Calculated properties

## threefold vacancy beside Sn in polar HfO2 at Δμ(O) = −2 eV
VASP (HSE06 single points, Freysoldt) results
remark: Fermi level 2 eV below the conduction edge
defect formation energy: 2.64 eV

## fourfold vacancy beside two Ti in ZrO2 at Δμ(O) = −2.45 eV
Our DFT code (r2SCAN, Freysoldt) results
remark: Fermi level 2 eV below the conduction edge
defect formation energy: 2.42 eV